Computed values

Compound & Case & Method & Remark & Result \\
\hline
clean molybdenum (110) surface & reaction MoF6 → MoF5* + F* at a full inhibitor layer of acetic acid (bound by AcOH → C2H3O* + O* + ½ H2; 3.9 per nm²), 1.54 nm² cell & rev-vdW-DF2//r2SCAN+rVV10 & not checked against measurements; from a constrained structure, not a true saddle & ΔE‡ relative to the separated reactants -0.70 eV; ΔE$_{TS}$, inhibited minus uninhibited surface, each at its best site 1.85 eV \\
clean tungsten (110) surface & reaction Hf(NEtMe)4 → Hf(NEtMe)3* + NEtMe* (Hf(NEtMe)4 = tetrakis(ethylmethylamido)hafnium) at a full inhibitor layer of butanethiol (bound by BuSH → C4H9S* + ½ H2; 6.1 per nm²), 1.48 nm² cell & rev-vdW-DF2//r2SCAN+rVV10 & not checked against measurements; a surface atom is drawn up, over an unknown barrier; from a constrained structure, not a true saddle & ΔE‡ relative to the separated reactants 10.12 eV; E$_{TS}$ − E$_{IS}$, with the adsorbed state as initial state (IS) 10.63 eV; ΔE$_{TS}$, inhibited minus uninhibited surface, each at its best site 12.83 eV \\
a-SiO$_2$ with an OH site density of 4.1 sites/nm² & reaction O-H* + GaCl3 → O-GaCl2* + HCl at a full inhibitor layer of (dimethylamino)trimethylsilane (bound by SiMe3(NMe2) + H* → SiC3H9* + C2H7N; 2.8 per nm²), 1.45 nm² cell & optB88-vdW//r2SCAN+rVV10 & not checked against measurements; includes a rearrangement of the surface; one patch of a glass that a learned potential made; the slab has a lower form & ΔE‡ relative to the separated reactants 0.17 eV; E$_{TS}$ − E$_{IS}$, with the adsorbed state as initial state (IS) 0.91 eV; ΔE$_{TS}$, inhibited minus uninhibited surface, each at its best site 0.63 eV; energy change of reaction from isolated reactants to adsorbed products 0.03 eV; ΔE$_r$ for non-interacting reactants going to non-interacting products -0.08 eV \\
a-Al$_2$O$_3$ with an OH site density of 7.2 sites/nm² & reaction O-H* + MoO2Cl2 → O-MoO2Cl* + HCl at a full inhibitor layer of octylphosphonic acid (bound by OctPO3H2 → OctPO3H2*; 4.5 per nm²), 1.11 nm² cell & HSE06-D3(BJ)//r2SCAN+rVV10 & not checked against measurements; an unconfirmed saddle; one patch of a glass that a learned potential made; the reference layer relaxed to a lower form; the slab has a lower form & ΔE‡ relative to the separated reactants 1.74 eV; E$_{TS}$ − E$_{IS}$, with the adsorbed state as initial state (IS) 2.24 eV \\
bare C54-TiSi2(001) & reaction Hf(MeCp)2Me(OMe) → C14H19HfO* + H* (by C-H scission; Hf(MeCp)2Me(OMe) = methoxo(methyl)bis(methylcyclopentadienyl)hafnium), 1.57 nm² cell & RPBE//r2SCAN+rVV10 & r2SCAN+rVV10 missed its lab check on barriers; the saddle may be that of another motion; the slab has a lower form & ΔE‡ relative to the separated reactants 1.14 eV; largest step barrier relative to a minimum on the path 0.76 eV \\
model ruthenium native oxide, disordered RuO$_2$ on Ru(0001), OH density 3.8 per nm² & reaction [C6H6N]* + MoCl5 → Cl* + [C6H6N]MoCl4 at a full inhibitor layer of aniline (bound by aniline + OH* → C6H6N* + H2O; 3.8 per nm²), 1.57 nm² cell & optB88-vdW//r2SCAN+rVV10 & not checked against measurements; a structure isn't fully relaxed; from a constrained structure, not a true saddle; its electronic state is in doubt; one patch of a glass that a learned potential made & ΔE‡ relative to the separated reactants 0.05 eV \\
bare TiN(100) & reaction [C4H9S]* + SiH3(NSi2H6) → NSi2H6* + [C4H9S]SiH3 at a full inhibitor layer of butanethiol (bound by BuSH → C4H9S* + ½ H2; 5.6 per nm²), 1.78 nm² cell & r2SCAN+rVV10 & not checked against measurements; from a constrained structure, not a true saddle; the reference layer relaxed to a lower form & ΔE‡ relative to the separated reactants 4.24 eV; E$_{TS}$ − E$_{IS}$, with the adsorbed state as initial state (IS) 4.56 eV \\
clean ruthenium (0001) surface & reaction Ru(tmm)(CO)3 → Ru(tmm)(CO)2* + CO* (Ru(tmm)(CO)3 = tricarbonyl(trimethylenemethane)ruthenium) at a full inhibitor layer of (tert-butyl)(dimethylamino)dimethylsilane (bound by SiMe2(tBu)(NMe2) → SiC8H20N* + ½ H2; 1.9 per nm²), 1.57 nm² cell & r2SCAN+rVV10 & not checked against measurements; the inhibitors move aside, over an unknown barrier; the top may be a constrained point on the way into the layer & ΔE‡ relative to the separated reactants 0.80 eV; ΔE$_{TS}$, inhibited minus uninhibited surface, each at its best site 4.73 eV \\
a-HfO$_2$ with an OH site density of 6.7 sites/nm² & reaction HfCl4 → HfCl3* + Cl* at a full inhibitor layer of HCOOH (bound by HCOOH + OH* → CHO2* + H2O; 6.7 per nm²), 1.19 nm² cell & ωB97M-V//r2SCAN+rVV10 & not checked against measurements; from a constrained structure, not a true saddle; one patch of a glass that a learned potential made; other bonds change too & ΔE‡ relative to the separated reactants 0.22 eV; E$_{TS}$ − E$_{IS}$, with the adsorbed state as initial state (IS) 1.57 eV; ΔE$_{TS}$, inhibited minus uninhibited surface, each at its best site 2.76 eV \\
amorphous Si3N4 with 4.3 NH2 and 4.3 NH per nm² & reaction [C6H5O]* + HfCl4 → Cl* + [C6H5O]HfCl3 at a full inhibitor layer of phenol (bound by phenol → C6H5O* + H*; 1.7 per nm²), less one molecule per cell,, 1.16 nm² cell & r2SCAN+rVV10 & not checked against measurements; an unconfirmed saddle; its edge-sharing tetrahedra may be unusually reactive; one patch of a glass that a learned potential made; the slab has a lower form & ΔE‡ relative to the separated reactants 0.25 eV; E$_{TS}$ − E$_{IS}$, with the adsorbed state as initial state (IS) 2.25 eV \\
bare Cu(111) & reaction Ru(PhEt)(Et-chd) → Ru(PhEt)* + Et-chd* (Ru(PhEt)(Et-chd) = (1-ethyl-1,4-cyclohexadiene)(ethylbenzene)ruthenium) at a full inhibitor layer of pyridine (bound by pyridine → C5H4N* + ½ H2; 4.7 per nm²), 1.48 nm² cell & optB88-vdW//r2SCAN+rVV10 & not checked against measurements; a surface atom is drawn up, over an unknown barrier; from a constrained structure, not a true saddle; its electronic state is in doubt & ΔE‡ relative to the separated reactants 2.84 eV; E$_{TS}$ − E$_{IS}$, with the adsorbed state as initial state (IS) 3.74 eV; ΔE$_{TS}$, inhibited minus uninhibited surface, each at its best site 3.02 eV \\
clean NiSi(010) facet (space group No. 62 in the Pnma setting, shortest lattice vector b) & reaction Ru(dmbd)(CO)3 → C9H9O3Ru* + H* (by C-H scission; Ru(dmbd)(CO)3 = tricarbonyl(2,3-dimethylbutadiene)ruthenium), 1.13 nm² cell & rev-vdW-DF2//r2SCAN+rVV10 & r2SCAN+rVV10 missed its lab check on barriers; a lower path may exist; the slab has a lower form & ΔE‡ relative to the separated reactants -0.46 eV \\
hydroxylated monoclinic ZrO2(-111), with 4.5 bridging OH per nm² & reaction MoCl5 → MoCl4* + Cl* at a full inhibitor layer of butanal (bound by butanal + H* → C4H9O*; 3.0 per nm²), less one molecule per cell,, 1.33 nm² cell & r2SCAN+rVV10 & not checked against measurements; an unconfirmed saddle; the true top may be higher & ΔE‡ relative to the separated reactants -2.64 eV; ΔE$_{TS}$, inhibited minus uninhibited surface, each at its best site 0.29 eV \\
clean (100)-oriented TiC surface & reaction [C4H9S]* + Ru(tmm)(CO)3 → [C4H9S]Ru(tmm)(CO)2* + CO (Ru(tmm)(CO)3 = tricarbonyl(trimethylenemethane)ruthenium) at a full inhibitor layer of butanethiol (bound by BuSH → C4H9S* + H*; 2.5 per nm²), less one molecule per cell,, 1.21 nm² cell & r2SCAN+rVV10 & not checked against measurements & ΔE‡ relative to the separated reactants 0.17 eV; E$_{TS}$ − E$_{IS}$, with the adsorbed state as initial state (IS) 1.79 eV; energy change of reaction from isolated reactants to adsorbed products -0.18 eV; ΔE$_r$ for non-interacting reactants going to non-interacting products 0.67 eV \\
amorphous Ta2O5 with 4.7 OH per nm², carrying the product of Ru(PhEt)(Et-chd) → RuC8H12* + C8H10* (and then C8H10 leaves to the gas) & reaction Ru(Et-chd)* + H2 → Ru(H2)* + Et-chd (with the co-reactant's H-H bond parted), 1.27 nm² cell & optB88-vdW//r2SCAN+rVV10 & not checked against measurements; a barrierless path may exist; a higher saddle may lie on the way; a lower path may exist; one patch of a glass that a learned potential made; the precursor's own reaction is doubtful; the slab has a lower form & ΔE‡ relative to the separated reactants 1.16 eV \\
hydroxylated rutile SnO2(110), with 4.7 terminal OH and 4.7 bridging OH per nm² & reaction O-H* + HfCl4 → O-HfCl3* + HCl at a full inhibitor layer of (dimethylamino)trimethylsilane (bound by SiMe3(NMe2) + H* → SiC3H9* + C2H7N; 2.3 per nm²), less one molecule per cell,, 1.29 nm² cell & rev-vdW-DF2//r2SCAN+rVV10 & not checked against measurements; an unconfirmed saddle; sensitive to the slab's thickness & ΔE‡ relative to the separated reactants -0.66 eV; E$_{TS}$ − E$_{IS}$, with the adsorbed state as initial state (IS) 0.71 eV; ΔE$_{TS}$, inhibited minus uninhibited surface, each at its best site 0.02 eV \\
W-terminated WC(0001), bare & reaction Ru(EtCp)2 → C14H17Ru* + H* (by C-H scission; Ru(EtCp)2 = bis(ethylcyclopentadienyl)ruthenium) at a full inhibitor layer of (dimethylamino)trimethylsilane (bound by SiMe3(NMe2) → SiC4H12N* + CH3*; 1.1 per nm²), 0.88 nm² cell & optB88-vdW//r2SCAN+rVV10 & not checked against measurements; an unconfirmed saddle & ΔE‡ relative to the separated reactants -0.26 eV; ΔE$_{TS}$, inhibited minus uninhibited surface, each at its best site 2.13 eV \\
model native oxide of Mo: a-MoO$_3$, 4.1 OH nm⁻² & reaction [C5H4N]H* + Hf(NMe2)4 → [C5H4N]Hf(NMe2)3* + HNMe2 (Hf(NMe2)4 = tetrakis(dimethylamido)hafnium) at a full inhibitor layer of pyridine (bound by pyridine → C5H4N* + H*; 2.0 per nm²), 1.46 nm² cell & optB88-vdW//r2SCAN+rVV10 & not checked against measurements; from a constrained structure, not a true saddle; its electronic state is in doubt; one patch of a glass that a learned potential made & ΔE‡ relative to the separated reactants -1.20 eV; E$_{TS}$ − E$_{IS}$, with the adsorbed state as initial state (IS) 0.12 eV \\
wurtzite CoO(0001) with 5.7 bridging OH per nm² (a model of native cobalt oxide) & reaction [C4H9O3P]H* + MoO2Cl2 → [C4H9O3P]MoOCl2(OH)* at a full inhibitor layer of butylphosphonic acid (bound by BuPO3H2 → PC4H10O3* + H*; 2.8 per nm²), 1.40 nm² cell & rev-vdW-DF2//r2SCAN+rVV10 & not checked against measurements; this method nearly closes the oxide's gap & ΔE‡ relative to the separated reactants -0.79 eV; E$_{TS}$ − E$_{IS}$, with the adsorbed state as initial state (IS) 0.10 eV \\
clean platinum (111) surface & reaction [C4H7O]* + MoCl5 → Cl* + [C4H7O]MoCl4* at a full inhibitor layer of butanal (bound by butanal → C4H7O* + ½ H2; 5.4 per nm²), 1.67 nm² cell & optB88-vdW//r2SCAN+rVV10 & not checked against measurements; an unconfirmed saddle; the reference layer relaxed to a lower form & ΔE‡ relative to the separated reactants 1.31 eV \\
(2×1)-reconstructed Si(100) with each dimer capped by one OH and one H (OH groups all on the same side of the row) & reaction O-H* + MoCl5 → O-MoCl4* + HCl, 1.18 nm² cell & rev-vdW-DF2//r2SCAN+rVV10 & r2SCAN+rVV10 missed its lab check on barriers; other bonds change too & ΔE‡ relative to the separated reactants -0.83 eV \\
Cu$_2$O(100) with a bridging OH density of 5.6 nm⁻², as a model of the native oxide on Cu & reaction O-[C6H11]* + Ru(EtCp)2 → O-Ru(EtCp)* + [C6H11]EtCp (Ru(EtCp)2 = bis(ethylcyclopentadienyl)ruthenium) at a full inhibitor layer of 3-hexyne (bound by hexyne + H* → C6H11*; 2.8 per nm²), less one molecule per cell,, 1.43 nm² cell & HSE06-D3(BJ)//r2SCAN+rVV10 & not checked against measurements; from a constrained structure, not a true saddle & ΔE‡ relative to the separated reactants 3.46 eV; E$_{TS}$ − E$_{IS}$, with the adsorbed state as initial state (IS) 4.66 eV \\